DFT results

the product complex of the gas-phase silylation Ni(CH2CHCH2)Cp + SiH2Cl2 → Ni(SiHCl2)Cp + CH3CHCH2 (S = 0) was studied in r2SCAN-D4//ωB97X-D3(BJ) (remark: not checked against measurements), where its enthalpy relative to the separated reactants at 298 K equals -102.5 kJ mol⁻¹.

Within ωB97M-V//ωB97X-D3(BJ), an intermediate of the gas-phase ligand exchange Rh(acac)(cod) + Al(CH3)3 → Rh(CH3)(cod) + Al(acac)(CH3)2 (singlet, with both the old and the new bonds; acac: acetylacetonate, cod: 1,5-cyclooctadiene) (remark: not checked against measurements) is found to have an enthalpy relative to the separated reactants at 298 K of -83.2 kJ mol⁻¹.

Within PBE0-D3(BJ)//ωB97X-D3(BJ), the reactant complex of the gas-phase reaction HfCpCl3 + Si(OH)(NH2)3 → Hf(OSi(NH2)3)CpCl2 + HCl (singlet; second reactant: a molecular model of a silanol on nitride; surface modeled: silicon nitride) (remark: not checked against measurements) is found to have an enthalpy relative to the separated reactants at 298 K of -97.4 kJ mol⁻¹.

Within r2SCAN-D4//ωB97X-D3(BJ), the reactant complex (RC) for the ligand-exchange reaction MoCl4 + Si2H6 → MoHCl3 + SiH3SiH2Cl in the gas phase (triplet electronic state) (remark: not checked against measurements) is found to have an enthalpy relative to the separated reactants at 298 K of -9.2 kJ mol⁻¹.

the reactant-side complex on the gas-phase abstraction pathway from MoF6 + H to MoF5 + HF (spin multiplicity 2) was studied in PW6B95-D3(BJ)//ωB97X-D3(BJ) (remark: not checked against measurements), where its enthalpy relative to the separated reactants at 298 K equals 0.6 kJ mol⁻¹.

an intermediate of the gas-phase reaction SiCl(CH3)3 + Si(NH2)4 → Si(CH3)3(NHSi(NH2)3) + HCl (singlet, whose only reacting bonds are the old H-N and the new Si-N; second reactant: a molecular model of an amino group; surface modeled: silicon nitride) was studied in PW6B95-D3(BJ)//ωB97X-D3(BJ) (remark: not checked against measurements), where its enthalpy relative to the separated reactants at 298 K equals 10.5 kJ mol⁻¹.

a ligand-exchange intermediate for Rh(CH2CHCH2)(CO)2(g) + SiH2Cl2(g) → RhCl(CO)2(g) + SiH2ClCH2CHCH2(g) (on the singlet surface, with no reacting bonds present except the existing Rh–C and the new Rh–Cl) was studied in ωB97M-V//ωB97X-D3(BJ) (remark: not checked against measurements), where its enthalpy relative to the separated reactants at 298 K equals 18.6 kJ mol⁻¹.

Within PW6B95-D3(BJ)//ωB97X-D3(BJ), the prereaction complex for gas-phase formation of SiHCl2NHN(CH3)2 and HCl from SiHCl3 and (CH3)2NNH2 by protonolysis (S = 0) (remark: not checked against measurements) is found to have an enthalpy relative to the separated reactants at 298 K of -25.7 kJ mol⁻¹.

Within PBE0-D3(BJ)//ωB97X-D3(BJ), the product-side complex on the gas-phase ligand-exchange pathway from ZrF4 + Al(CH3)2Cl to ZrClF3 + Al(CH3)2F (S = 0) (remark: not checked against measurements) is found to have an enthalpy relative to the separated reactants at 298 K of -132.5 kJ mol⁻¹.

the reactant complex of the gas-phase abstraction SiH4 + O → SiH3 + OH (triplet) was studied in ωB97M-V//ωB97X-D3(BJ) (remark: not checked against measurements), where its enthalpy relative to the separated reactants at 298 K equals -2.0 kJ mol⁻¹.

the product complex (PC) for the abstraction TaCl5(g) + SiH3(g) → TaCl4(g) + SiH3Cl(g) (spin multiplicity 2) was studied in r2SCAN-D4//ωB97X-D3(BJ) (remark: not checked against measurements; strong spin-orbit coupling is left out), where its enthalpy relative to the separated reactants at 298 K equals -90.7 kJ mol⁻¹.

Within PBE0-D3(BJ)//ωB97X-D3(BJ), an intermediate of the gas-phase ligand exchange RuCp2 + AlCl3 → RuCpCl + AlCpCl2 (singlet, with both the old and the new bonds) (remark: not checked against measurements) is found to have an enthalpy relative to the separated reactants at 298 K of 62.9 kJ mol⁻¹.

the reactant complex (RC) for the ligand-exchange reaction MoI4 + Si2H6 → MoHI3 + SiH3SiH2I in the gas phase (triplet electronic state) was studied in ωB97M-V//ωB97X-D3(BJ) (remark: not checked against measurements), where its enthalpy relative to the separated reactants at 298 K equals -10.6 kJ mol⁻¹.

the product complex of the gas-phase ligand exchange In(CH3)3 + Al(C2H5)3 → In(C2H5)(CH3)2 + Al(C2H5)2(CH3) (singlet) was studied in r2SCAN-D4//ωB97X-D3(BJ) (remark: not checked against measurements), where its enthalpy relative to the separated reactants at 298 K equals -74.5 kJ mol⁻¹.

Within ωB97M-V//ωB97X-D3(BJ), the product complex of the gas-phase ligand exchange GaF3 + Al(CH3)3 → Ga(CH3)F2 + Al(CH3)2F (singlet) (remark: not checked against measurements) is found to have an enthalpy relative to the separated reactants at 298 K of -322.7 kJ mol⁻¹.

Within PBE0-D3(BJ)//ωB97X-D3(BJ), the gas-phase adduct of Pt(CH3)2 with N2H4 preceding oxidative addition to form Pt(CH3)2(NH2)2 (S = 0) (remark: not checked against measurements) is found to have an enthalpy relative to the separated reactants at 298 K of -99.2 kJ mol⁻¹.

Within ωB97M-V//ωB97X-D3(BJ), the reactant complex of the gas-phase insertion SiH(N(CH3)2)3 + SiH2 → CH3N(CH3)Si(N(CH3)2)(SiH3)N(CH3)CH3 (S = 0) (remark: not checked against measurements) is found to have an enthalpy relative to the separated reactants at 298 K of -115.9 kJ mol⁻¹.

the gas-phase adduct of Pt(CH3)2 with NH3 preceding oxidative addition to form PtH(CH3)2(NH2) (S = 0) was studied in PBE0-D3(BJ)//ωB97X-D3(BJ) (remark: not checked against measurements), where its enthalpy relative to the separated reactants at 298 K equals -91.8 kJ mol⁻¹.

Within ωB97M-V//ωB97X-D3(BJ), an intermediate of the gas-phase ligand exchange Cu(acac)2 + AlH(CH3)2 → CuH(acac) + Al(acac)(CH3)2 (doublet, with both the old and the new bonds; acac: acetylacetonate) (remark: not checked against measurements) is found to have an enthalpy relative to the separated reactants at 298 K of -126.0 kJ mol⁻¹.

the product-side complex on the gas-phase ligand-exchange pathway from Ga(CH3)3 + Al(CH3)2Cl to Ga(CH3)2Cl + Al(CH3)3 (S = 0) was studied in r2SCAN-D4//ωB97X-D3(BJ) (remark: not checked against measurements), where its enthalpy relative to the separated reactants at 298 K equals -76.9 kJ mol⁻¹.

the reactant complex of the gas-phase ligand exchange CoCp(CO)2 + AlH3 → CoH(CO)2 + AlH2Cp (S = 0) was studied in ωB97M-V//ωB97X-D3(BJ) (remark: not checked against measurements), where its enthalpy relative to the separated reactants at 298 K equals -62.6 kJ mol⁻¹.

Within PW6B95-D3(BJ)//ωB97X-D3(BJ), the gas-phase adduct of Rh(CH2CHCH2)(CO) with SiH2Cl2 preceding oxidative addition to form RhH(CH2CHCH2)(SiHCl2)(CO) (S = 0) (remark: not checked against measurements) is found to have an enthalpy relative to the separated reactants at 298 K of -101.6 kJ mol⁻¹.

Within PBE0-D3(BJ)//ωB97X-D3(BJ), the reactant complex of the gas-phase ligand exchange Ir(EtCp)(chd) + Al(CH3)3 → Ir(CH3)(chd) + Al(EtCp)(CH3)2 (singlet; chd: 1,3-cyclohexadiene) (remark: not checked against measurements) is found to have an enthalpy relative to the separated reactants at 298 K of -26.6 kJ mol⁻¹.

the product complex of the gas-phase abstraction Ni(dmap)2 + OH → Ni(CH3N(CH3)CH2C(CH3)O)(dmap) + H2O (doublet; dmap: 1-dimethylamino-2-propoxide) was studied in ωB97M-V//ωB97X-D3(BJ) (remark: not checked against measurements), where its enthalpy relative to the separated reactants at 298 K equals -209.3 kJ mol⁻¹.

Within r2SCAN-D4//ωB97X-D3(BJ), a ligand-exchange intermediate for MoO2Cl2(g) + AlH3(g) → MoH(O)2Cl(g) + AlH2Cl(g) (on the singlet surface, new bonds made with the old ones still present) (remark: not checked against measurements) is found to have an enthalpy relative to the separated reactants at 298 K of -93.0 kJ mol⁻¹.

the reactant complex of the gas-phase reaction MoCp2 + SiH3OH → MoH(OSiH3)Cp2 (triplet; second reactant: a molecular model of a lone silanol, in its smallest model; surface modeled: silica) was studied in PBE0-D3(BJ)//ωB97X-D3(BJ) (remark: not checked against measurements), where its enthalpy relative to the separated reactants at 298 K equals -29.7 kJ mol⁻¹.

the reactant complex (RC) for AlF3 + HN(CH3)2 → Al(N(CH3)2)F2 + HF (protolysis, gas phase) (S = 0) was studied in PW6B95-D3(BJ)//ωB97X-D3(BJ) (remark: not checked against measurements), where its enthalpy relative to the separated reactants at 298 K equals -185.6 kJ mol⁻¹.

the product complex of the gas-phase reaction Si(OCH3)3(CH2CH2CH3) + HOSiH2OSiH2OH → Si(OCH3)2(CH2CH2CH3)(OSiH2OSiH2OH) + CH3OH (singlet; path: proton relay through the neighboring OH; second reactant: a molecular model of a pair of neighbouring silanols; surface modeled: silica) was studied in PW6B95-D3(BJ)//ωB97X-D3(BJ) (remark: not checked against measurements), where its enthalpy relative to the separated reactants at 298 K equals -78.1 kJ mol⁻¹.

the precursor complex for gas-phase formation of MoH(BH2O)Cl4 by addition of MoOCl4 and BH3 (S = 0) was studied in PW6B95-D3(BJ)//ωB97X-D3(BJ) (remark: not checked against measurements), where its enthalpy relative to the separated reactants at 298 K equals -45.0 kJ mol⁻¹.

Within PBE0-D3(BJ)//ωB97X-D3(BJ), the reactant complex of the gas-phase oxygen transfer Rh(acac) + N2O → RhO(acac) + N2 (triplet; acac: acetylacetonate) (remark: not checked against measurements; a ground state's spin is unsure) is found to have an enthalpy relative to the separated reactants at 298 K of -79.6 kJ mol⁻¹.

the product-complex minimum on the gas-phase potential energy surface for the protolysis WOF4 + HI → WOF3I + HF (S = 0) was studied in PW6B95-D3(BJ)//ωB97X-D3(BJ) (remark: not checked against measurements), where its enthalpy relative to the separated reactants at 298 K equals 2.0 kJ mol⁻¹.

the product complex of the gas-phase protolysis Rh(Me-amd)(CO)2 + HCl → RhCl(CO)2 + HMe-amd (singlet; HMe-amd: N,N'-dimethylacetamidine, Me-amd: N,N'-dimethylacetamidinate) was studied in PW6B95-D3(BJ)//ωB97X-D3(BJ) (remark: not checked against measurements), where its enthalpy relative to the separated reactants at 298 K equals -131.4 kJ mol⁻¹.